Simulation summary

YCoSn2 [P21/m] / DFT-r2SCAN / magnetic moment per atom: 0.00 Bohr magnetons per atom
RuIn15Sb16 [I-4m2] / r²SCAN+rVV10 / magnetic moment per atom: 0.00 Bohr magnetons per atom
In15GdTe8Se16 [Cm] / r²SCAN+rVV10 (remark: the magnetic order is undecided) / magnetic moment per atom: 0.17 Bohr magnetons per atom
RuInSi2P5 [P1] / DFT-r2SCAN / magnetic moment per atom: 0.00 Bohr magnetons per atom
W7ULu15SbO48 [P1] / r²SCANh / magnetic moment per atom: 0.00 Bohr magnetons per atom
InY7N7 [I4/mmm] / DFT-r2SCAN / magnetic moment per atom: 0.00 Bohr magnetons per atom
Li3Sb2P3O12 [P21/c] / DFT-r2SCAN / magnetic moment per atom: 0.00 Bohr magnetons per atom
RuZr2LaSb [P4/nmm] / DFT-r2SCAN (remark: the magnetic order is undecided) / magnetic moment per atom: 0.00 Bohr magnetons per atom